DFT results

Within ωB97M-V//ωB97X-D3(BJ), the metathesis reaction Ru(CH₃)₂Cl₂ + Al(CH₃)₃ → Ru(CH₃)₃Cl + Al(CH₃)₂Cl in the gas phase (remark: not checked against measurements) is found to have an enthalpy change from reactants to products at 298 K of -83.8 kJ mol⁻¹, a ΔG of reaction at 100 °C and 1 bar of -77.0 kJ mol⁻¹, a ΔG of reaction at 200 °C and 1 bar of -76.1 kJ mol⁻¹, a ΔG of reaction at 300 °C and 1 bar of -75.2 kJ mol⁻¹ and a ΔG of reaction at 400 °C and 1 bar of -74.6 kJ mol⁻¹.